DFT results

According to DFT (r2SCAN), a Mn_Sn[0] center in Mn1 Sn2 Zr6 in P-62m (27-atom supercell) has an average outward displacement of the defect's nearest neighbors of -0.052 angstrom and a largest displacement of a host atom of 0.119 angstrom. At the OFR2 level, a Ru_Pt center in Al3 Pt2 in P-3m1 (substitution level 1/18) shows a density of states N(E) averaged over approximately EF ± 0.4 eV of 0.220 states/eV per atom. At the MS-PBEl level, Ge4 Ta1 Zr5 in P4/m shows a density of states N(E) averaged over approximately EF ± 0.4 eV of 0.630 states/eV per atom. According to TM, a neutral Sn vacancy (site 1 of 2) in Pb3CdSn2Te6 in Pm (24-atom cell, from the pure elements) (remark: doubtful: it includes the strain energy of another functional's geometry) has a formation energy E_f of 1.10 eV. According to TPSS, a Mo_V center in Sb1 Si1 V1 in P4/nmm (substitution level 1/8) has a density of states N(E) averaged over approximately EF ± 0.4 eV of 0.295 states/eV per atom. At the PET-MAD-S 1.6 (machine-learned potential) level, a Pb_Ga center (next to 1 As and 3 Sb) in As1 Ga2 In5 Sb6 in Cm (substitution level 1/6) shows a substitutional energy of 0.82 eV. According to MS1, the (100) surface of Ba4SbBiO in I4mm (13.0 Å film) has a work function of 2.56 eV. At the DFT (r2SCAN) level, the (001) surface of Ca5Pt2 in C2/c (7.5 Å film) shows a surface energy σ of 0.77 J/m2.